First-principles data

DFT-r2SCAN gives a pair made of Se on a lattice site and the Ni interstitial in diamond cubic Si in #227 (charge 0) (remark: such values missed their lab check; one k-point can split like atoms by about 0.3 eV; the frozen core may make Si's shifts 10 to 20% too large) a defect-induced change in the 2p binding energy of one silicon atom 3.7 Å from the center of the defect (initial-state model, relative to the perfect crystal) of 0.50 eV, a defect-induced change in the 2p binding energy of one silicon atom 3.9 Å from the center of the defect (initial-state model, relative to the perfect crystal) of 0.16 eV, a defect-induced change in the 2p binding energy of one silicon atom 4.0 Å from the center of the defect (initial-state model, relative to the perfect crystal) of 0.08 eV, a Si 2p binding-energy shift from the defect-free crystal in the initial-state approximation (average of 2 atoms 4.1 Å from the defect center) of 0.12 eV and a Si 2p binding-energy shift from the defect-free crystal in the initial-state approximation (average of 2 atoms 5.0 Å from the defect center) of 0.10 eV.